With r2SCAN on r2SCAN+rVV10 geometries, we obtain for a free-standing (111) film of 2 cation layers cut from non-polar orthorhombic (Pbcn) Hf0.5Zr0.5O2 (indexed on a 4.9 × 5.7 × 5.2 Å cell, Hf and Zr in alternate planes, bare) (remark: not checked against measurements; it may have no barrier to the lower form; only metastable) a surface energy (mean of both faces) of 1.37 J/m2 and a magnitude of the difference between its faces' vacuum levels of 0.21 eV.
Calculations on a vacuum-separated ZrO$_{2}$ (010) slab containing 5 cation layers and constructed from the monoclinic structure (space group P21/c) (unpassivated) with PBEsol on r2SCAN+rVV10 geometries (remark: not checked against measurements) yield a surface energy (mean of both faces) of 1.34 J/m2, an energy relative to the bulk monoclinic (P21/c) phase of 448.6 meV per cation and a magnitude of the difference between its faces' vacuum levels of 0.00 eV.